Computed values

Pt₂Sn (P6₃/mmc); DFT (PBEsol); volume 16.8 Å³/atom
HfZrPdS₆ (P1), +2% equibiaxial strain in (010); r²SCAN+D3(BJ); volume 20.3 Å³/atom